freestanding (101)-oriented ZrO₂ thin film 8 cation layers thick, cut from the ferroelectric orthorhombic Pca2_1 phase, spontaneous polarization along c, positive termination gains 2 F⁻ and negative termination has 2 O swapped for F, both per 37 Å²
functional: one-shot HSE06 on r²SCAN+rVV10 orbitals and geometries
remark: this method missed its lab check; the k-mesh can miss a band edge
ionisation energy from the bulk band edge (polarisation's positive face): 8.41 eV
depth of the bulk valence band maximum below the vacuum level of the negative polar face: 6.64 eV

InSb in F-43m, intrinsic stacking fault on (111), under 2% compressive biaxial strain in the plane
functional: PBEsol on r²SCAN geometries
remark: not checked against measurements
fault energy per unit area: 28.4 mJ/m²

a single Ru adatom at an A step (with a square microfacet) of Ru(0001)
functional: r²SCAN+rVV10
remark: this method missed its lab check on barriers; the program warned about an electronic state; the slab's magnetism may be an artefact
hopping activation energy on the upper side of the step, on the terrace: 0.496 eV
step-edge (Ehrlich–Schwoebel) barrier for interlayer hopping, descent saddle minus terrace saddle: 0.573 eV
Ehrlich–Schwoebel barrier for exchange (step-descent saddle energy minus terrace saddle energy): 0.113 eV

gas-phase electron-impact dissociative ionization AsS + e⁻ → As⁺ + S + 2e⁻
functional: B2GP-PLYP-D3(BJ)//ωB97X-D3(BJ)
remark: not checked against measurements; an atom's spin-orbit lowering may be too small
Eth (thermochemical, 0 K): 13.60 eV

A15 AuZr₃, crystal structure from r2SCAN
functional: r²SCAN
average Fermi velocity: 3.86 ×10⁵ m/s

polar orthorhombic (Pca21) Hf₀.₅Zr₀.₅O₂, Hf₁₆Zr₁₆O₆₄ SQS (one configuration), (111) film strained biaxially by -3%, collective polarization reversal, o-t-o path
functional: HSE06 on r²SCAN+rVV10 geometries
remark: not checked against measurements; the tetragonal structure is distorted
barrier height for polarization switching: 26.6 meV per formula unit

3R-MoS₂ in R3m, No. 160, substitutional Cr on the Mo site
functional: HSE06
remark: this method missed its lab check on levels
ZPL for capture of a valence-band hole (initial charge state -1): 0.76 eV
structural relaxation energy after a defect of charge -1 captures a hole: 0.14 eV
average phonon energy for hole capture in charge state -1: 27 meV
Huang–Rhys factor S (lower bound, hole capture, q = -1): 5.3
classical energy barrier for hole capture by multiphonon emission at charge -1: 0.66 eV
vertical emission energy for radiative hole capture by the -1 state: 0.61 eV

the 180° domain wall on (11-20) in wurtzite ZnS, the armchair inversion boundary, at -4% biaxial strain across the polar axis
functional: HSE06 on r²SCAN+rVV10 geometries
remark: not checked against measurements; small changes of the gap are unreliable
calculated E_gap (of a single domain, on the supercell's k-mesh): 3.28 eV
calculated E_gap (with the walls, on the supercell's k-mesh): 3.37 eV
VBM position relative to the single-domain VBM: 0.00 eV
ΔEc relative to a single domain: 0.09 eV

organosilicate glass (SiCOH) with two methyl groups to three Si (modelled as Si27C18O45H54), one He atom, at one cell's lowest site, centred 2.76 Å from the nearest atom of the undisturbed glass, closest contact He to H 2.78 Å, at rest
functional: r²SCAN+rVV10
remark: the glass is a bond-switching model
harmonic vibrational frequency of the guest's highest mode with the glass atoms frozen: 90 cm⁻¹
2nd highest guest harmonic frequency in the frozen-host approximation: 70 cm⁻¹
3rd largest harmonic wavenumber of the guest species with the host immobilized: 60 cm⁻¹

CO(ads) on tetragonal MoSi₂(112), Si termination, lateral cell area: 1.24 nm²
functional: rev-vdW-DF2
remark: the surface itself rearranges; at best metastable in rev-vdW-DF2
work function Φ at 11.3 nm⁻²: 5.84 eV
average Bader charge per adsorbate at a coverage of 11.3 nm⁻²: -0.87 e
work function Φ at 14.5 nm⁻²: 5.71 eV
average Bader charge per adsorbate at a coverage of 14.5 nm⁻²: -0.92 e

polar o-ZrO₂ with 6.25% of the cations replaced by Sc and 1.56% of the O sites left vacant as compensation, in-plane cell vectors of the polar phase's (001) plane scaled by -1% biaxial strain, own orientation of lowest energy, one special quasi-random Zr₃₀Sc₂O₆₃ cell
functional: GGA-PBEsol
remark: not checked against measurements
minimum pseudocubic lattice parameter: 4.999 Å
median of the three pseudocubic lattice parameters: 5.115 Å
longest pseudocubic lattice parameter: 5.194 Å

low-k organosilicate glass (SiCOH) with a 1:1 CH3:Si ratio (Si₂₂C₂₂O₃₃H₆₆ supercell), reaction Si-O + HF → Si-F + H-O of one molecule with one Si-O bond, at one 1.63 Å bond picked for a low product, with the attacked Si bonded to 3 O and 1 C, and the leaving O to 2 Si at an angle of 135° to the bond, in the product
functional: r²SCAN+rVV10
remark: the glass is a bond-switching model
Bader charge on the attacked Si atom: 3.15 e
atoms-in-molecules (AIM) net charge of the leaving oxygen: -1.47 e
partial charge (Bader) on the molecule's F: -0.86 e
partial charge (Bader) on the transferred H: 0.65 e